DFT results

The reaction O-H* + O-BF2* → (O)2BF* + HF (later ligand exchange; following O-H* + BF3 → O-BF2* + HF; the grafted B is bonded to one O and one OH of the surface) on amorphous SiO2 with 4.1 OH per nm² (1.45 nm² cell) was studied in r2SCAN+rVV10 (remark: one patch of a glass that a learned potential made; charges from the smooth valence density), where its net charge on the reacting O atom from Bader analysis of the transition state equals -1.62 e, its net charge on the reacting H atom from Bader analysis of the transition state equals 0.69 e, its net charge on the reacting B atom from Bader analysis of the transition state equals 2.46 e and its net charge on the reacting F atom from Bader analysis of the transition state equals -0.80 e. Within HISS, the Bi-N pair (Bi(Si)–N(i)) in silicon (N↑ − N↓ equivalent to 0 μB at q = +2 and 1 μB at q = +1) (remark: such barriers missed their lab check, and real ones can be far lower) is found to have an E_b,p (classical, CC diagram, q = +1 before capture) of 0.02 eV and a Marcus barrier for hole capture in charge state +1 of 0.04 eV. the reaction WOF4* → WF4* + O* on Si-terminated tetragonal WSi2(112) precovered with 7.2 H per nm² (1.24 nm² cell) was studied in r2SCAN+rVV10//rev-vdW-DF2 (remark: the same calculation in rev-vdW-DF2 missed its lab check on clean surfaces' barriers; DFT didn't follow the whole path), where its barrier height from the adsorbed reactant to the transition state equals 1.03 eV and its E_a,app (from the gas-phase reactant) equals 0.44 eV. An O atom (bonded to C, and to Hf of the surface) of intact adsorbed acetic acid on (001) facet of monoclinic-phase HfO2, fluorinated to 7.6 bridging F per nm² (adsorbed at a surface density of 0.95 × 10¹⁴ per cm²) was studied in PBEsol ΔSCF on r2SCAN+rVV10 geometries (remark: its lab check passed, but had no case like this; one of several forms of this termination; the surface is metastable, as it has a lower form), where its O 1s core-level binding energy (CLBE, from the surface's pre-adsorption vacuum level, aligned to one measured peak) equals 538.41 eV and its O 1s binding energy shift relative to the substrate peak equals 1.89 eV. The Al-Li pair (AlGa–LiGa) in gallium(III) nitride (charge -1, spin 1/2, about C1 symmetry, nucleus: Li with 3 N at 1.96 to 1.98 Å, part of the defect, 2.45 Å from the atom with the most spin) was studied in DD-PBE0 on HSE06 geometries, where its a_iso(⁷Li) equals -6.30 MHz, its axial component b of the ⁷Li hyperfine tensor (A∥ = A_iso + 2b) equals 2.31 MHz, its e²qQ/h for ⁷Li equals -0.39 MHz and its spin-up minus spin-down electron count in the atom's Voronoi cell equals 0.017 electrons. O on As's site next to a vacancy of Ga in zinc-blende GaAs [F-43m] (net spin 2 μB at charge 0 and 1 μB at charge -1) was studied in HSE06 + one-dimensional multiphonon theory (remark: from an extrapolated curve; near or past the s-wave limit, so it only shows fast capture; such values missed their lab check badly, and real capture can be far faster), where its direct MPE hole capture cross section at 300 K (initial charge -1) equals 2.9e-13 cm², its direct MPE hole capture cross section at 150 K (initial charge -1) equals 7.2e-13 cm², its direct MPE hole capture cross section at 450 K (initial charge -1) equals 1.7e-13 cm², its direct multiphonon hole capture coefficient at 300 K for the defect in charge state -1 equals 4.5e-06 cm³/s and its activation energy of the hole capture cross section near 300 K for charge state -1 equals -0.03 eV. The reaction Ta-O + H2S → Ta-SH + H-O of one molecule with one Ta-O bond in a-Ta2O5 (site selected for a low-lying product state, Ta–O distance 1.94 Å, first shell of 6 O for the attacked Ta and 2 Ta for the leaving O, Ta–O–Ta = 133°) was studied in r2SCAN+rVV10 (remark: barely checked against measurements; a learned potential made the glass; other bonds change too; probably about 0.2 eV too low, to judge by coupled cluster on molecules; the search is unsure in glasses with a metal; the attacked bond doesn't fully break; a higher saddle may lie on the way), where its barrier height ΔE‡ relative to the infinitely separated molecule and glass equals 3.69 eV. Within TASK, interstitial H near the interface of amorphous Al2O3 on ZnO(11-20) (host a-Al2O3, depth from interface 1: 2.7 Å, bonded neighbors: 1 O at q = +1, 2 Al at q = -1) (remark: one site in one model; one charge is only metastable; not converged with the cell's size; the same calculation in HSE06 missed its lab check) is found to have an energy of the +1/0 transition level relative to the valence-band edge of ZnO of 5.29 eV and an energy of the +1/-1 transition level relative to the valence-band edge of ZnO of 2.78 eV. Within HSE06 on r2SCAN+rVV10 geometries, Mg-Zr co-doped h-BN-like AlN (16.7% Mg, 16.7% Zr of cation sites), constrained to be planar (epitaxially strained to the (0001) plane of the wurtzite phase at -2% biaxial strain, single Al32Mg8Zr8N48 SQS) (remark: this method missed its lab check) is found to have a calculated VBM–CBM gap (counting any defect levels) of 1.79 eV. titanium-doped silicon (Fd-3m) with a substitutional dopant concentration of 3.9×10²⁰ cm⁻³ (0.781 at.%) (neutral dopants arranged periodically, fixed undoped r2SCAN cell, without spin-orbit interaction) was studied in TASK on r2SCAN geometries (remark: not checked against measurements), where its shift of the valence band maximum on doping, referenced to the host atomic cores equals -0.051 eV, its Bloch character retained by the valence band edge equals 95 %, its Ti contribution to the valence band maximum equals 5.8 %, its shift of the conduction band minimum on doping, referenced to the host atomic cores equals -0.088 eV, its spectral weight retained by the conduction band edge equals 60 % and its CBM weight on Ti equals 48 %. Within r2SCAN+rVV10, the etch step (*Si)GeCl3 + *Si-Cl → *Si-*Si + GeCl4(g), where the two that stay were already bonded before the step (GeCl4 leaving, with a neighbour's Cl; once the site has reacted with 2 HCl) on Cl-terminated Si0.5Ge0.5(100)-(2×1) with one Cl per dimer atom (reaction site: Ge, initial bonds to Cl: 2.15, 2.15 and 2.15 Å, to Si: 2.43 Å, bond broken: 2.43 Å, cell area: 1.22 nm²) (remark: includes the strain of a crowded layer; its k-points omit Γ, so the gap may be too wide; one random arrangement of the alloy) is found to have a position of the slab's highest filled level prior to reaction, with the vacuum level set to zero of -6.34 eV and an E_LUMO − E_vac of the slab before reaction of -4.75 eV. Interstitial I in OsAl [Pm-3m] (most stable site, I takes a site of Al and pushes that atom out, I next to 8 Os and 7 Al, host Al displaced off the lattice sites, I taken from I2 gas) was studied in RPBE on rescaled r2SCAN geometries (remark: not checked against measurements; the lowest interstitial has a host atom off its site, which may take a high barrier to reach; the small cell strains the interstitial, raising its energy), where its solution energy E_sol excluding zero-point energy equals 10.18 eV and its E_sol incl. r2SCAN ZPE equals 10.21 eV. Within rev-vdW-DF2, WO(C2H4)Cl3* dissociation into WOCl3* and C2H4* on W(110) (remark: this method puts whole depositions too far uphill) is found to have a reaction energy with each species adsorbed separately of -0.81 eV. Within LAK on r2SCAN geometries, a Zn atom (neighbours O at 1.87, 1.91 and 1.96 Å; nearest metal Ga at 3.02 Å; 2.51 Å from the defect) at an O vacancy with one H 2.2 Å away (charge 0; as H on metal; the missing O was bonded to 2 Ga and 1 Zn; the metals nearest to the vacant site are Ga at 1.9 Å, Zn at 2.5 Å, Ga at 2.7 Å, Zn at 3.1 Å and Zn at 3.2 Å) in a-In–Ga–Zn–O with cation ratio In:Ga:Zn = 1:1:2 (remark: not checked against measurements; a learned potential made the glass; the isotropic part lacks core polarization; this form is never the stable one in HSE06) is found to have a ⁶⁷Zn isotropic hf coupling of 13.9 MHz, a ⁶⁷Zn hyperfine principal value (smallest in magnitude) of 10.0 MHz, an intermediate-magnitude ⁶⁷Zn A-tensor principal component of 11.9 MHz and a ⁶⁷Zn hyperfine principal value (largest in magnitude) of 19.7 MHz. Within r²SCAN, interstitial H near the interface of SiO2 on GaN(1-100) (0.1 Å into the amorphous SiO2 from interface 1, bonded to 1 O at charge +1, bonded to 1 Si at charge -1, Fermi level at the VBM of GaN, against H2 molecules) (remark: one site in one model; its depth differs with its charge; not checked against measurements) is found to have a defect formation energy in charge state +1 of -2.00 eV. Within r²SCAN, an O atom (bonded to 1 In, 1 Ga and 2 Zn; to 1 Ga and 3 Zn without the defect; 2.50 Å from the defect) at an O vacancy holding one H (charge -1; as H on metal; the missing O was bonded to 2 In and 2 Zn; nearest metals Zn at 1.8 Å, Zn at 2.0 Å, In at 2.1 Å, In at 2.6 Å and Zn at 3.8 Å) in amorphous InGaZnO4 (remark: such values missed their lab check; a learned potential made the glass; it may ionize in a larger cell; metals trap two of the electrons, and in HSE06 such forms are almost never as stable as charge +1) is found to have a ¹⁷O quadrupolar coupling constant C_Q of -3.29 MHz and a quadrupolar asymmetry parameter η_Q of 0.60.